Calculated properties

- the reaction MoCl5* → MoCl4* + Cl* on Mo(110) precovered with 6.2 O per nm², 1.12 nm² cell: harmonic transition-state theory on rev-vdW-DF2 (remark: this method missed its lab check on clean surfaces' barriers; the saddle has no imaginary mode on a rigid slab; the layer rearranges into a higher form than its reference, and a lower one may exist; may be too fast, as any rise to the separated fragments isn't counted) log10 of the reaction probability per collision from the gas (300 °C, if the layer doesn't block it) 0.0
- the reaction NH3* → NH2* + H* on Ru(0001) precovered with 0.6 cymene per nm², 1.59 nm² cell, cymene: p-cymene: harmonic transition-state theory on RPBE//rev-vdW-DF2 (remark: any barrier to entering the layer is left out) log10 of the reaction probability per collision from the gas (300 °C, if the layer doesn't block it) -8.7
- bond-breaking step CH3CHCH2* → CH2CHCH2* + hydrogen adatom on rhodium (111) with a preadsorbed CO density of 9.9 nm⁻², periodic surface cell of 1.01 square nanometres: harmonic transition-state theory on optB88-vdW//rev-vdW-DF2 (remark: the same calculation in rev-vdW-DF2 missed its lab check on clean surfaces' barriers; any barrier to entering the layer is left out) log10 of the reaction probability per collision from the gas (300 °C, if the layer doesn't block it) -6.2
- Ir(111): SiH3OC(CH3)(CHC(CH3)(O))* -> SiH2OC(CH3)(CHC(CH3)(O))* + H*: harmonic transition-state theory on RPBE//rev-vdW-DF2 (remark: the barrier may be far too high, as the path may not begin at the reactant's lowest pose; it probably has a faster way to split; no saddle was found on the path; further bonds break past the saddle) log10 of the reaction probability per collision from the gas (300 °C) -9.8
- reaction AlH3(N(CH3)3)* → AlH2(N(CH3)3)* + H* on Al-terminated θ-CuAl2(001) precovered with 8.2 Cl per nm², periodic surface cell of 1.46 square nanometres: harmonic transition-state theory on RPBE//rev-vdW-DF2 (remark: the saddle has no imaginary mode on a rigid slab; the surface itself rearranges; the layer rearranges into a higher form than its reference, and a lower one may exist; any barrier to entering the layer is left out; may be too fast, as any rise to the separated fragments isn't counted) log10 of the reaction probability per collision from the gas (300 °C, if the layer doesn't block it) -5.1
- cleavage of iodine from surface-bound SiI2, with SiI and I both staying adsorbed, on tetragonal MoSi2(112) terminated by silicon: harmonic transition-state theory on r2SCAN+rVV10//rev-vdW-DF2 (remark: the same calculation in rev-vdW-DF2 missed its lab check on barriers) log10 of the reaction probability per collision from the gas (300 °C) 0.0